Simulation summary

Within DFT-HSE06, Re on Si's site in 4H-SiC (P63mc) (on the 2b site with 4 C neighbours at a mean 1.89 Å) is found to have a zero phonon line (hole capture at charge 0) of 1.93 eV, a relaxation energy (hole capture at charge 0) of 0.26 eV, a mean phonon energy (hole capture at charge 0) of 86 meV, a lower bound on the Huang Rhys factor (hole capture at charge 0) of 3.1, a classical barrier to nonradiative capture (hole capture at charge 0) of 2.64 eV and an emission peak if radiative (hole capture at charge 0) of 1.67 eV.